Task: estimate the r2SCAN result for LuRh3B2 [P6/mmm].
Answer: mass density 10.85 g/cm^3, energy relative to competing phases 1 meV per atom, E_coh 6.24 eV per atom and D(E_F) 0.35 per eV per atom